Simulation summary

Zn$_4$CdMgS$_6$ (No. 160) (+1% equibiaxial strain in (11$\bar{2}$0)) was studied in r2SCAN+rVV10, where its theoretical minimum direct energy gap equals 2.205 eV. Within DFT-PBE, a sheet of ZrSe2 (remark: without LO-TO splitting) is found to have a top zone-centre optical mode of 248 1/cm. ZrHf$_3$C$_3$As (No. 47) was studied in DFT-r2SCAN, where its mean atomic volume equals 14.4 Å³ per atom. Bi$_2$SbGaTe$_6$ (No. 8) (+1.5% equibiaxial strain in (100)) was studied in rev-vdW-DF2, where its mean atomic volume equals 32.9 Å³ per atom. ordered In$_{0.25}$Ga$_{0.75}$Se (No. 156) was studied in r2SCAN+D3(BJ) (remark: without LO-TO splitting), where its top zone-centre optical mode equals 304 1/cm. Within DFT-PBEsol, ordered Al$_{0.25}$In$_{0.75}$N (No. 215) is found to have a formation energy from the elements of -0.36 eV per atom. SnTiS$_4$ (No. 74) was studied in DFT-PBE, where its formation energy from the elements equals -0.77 eV per atom. AlSb (-1.5% equibiaxial strain in (001)) was studied in DFT-r2SCAN, where its strain energy equals 3.791 meV/atom and its half-trace of the in-plane stress tensor (compression negative) equals -1.401 GPa.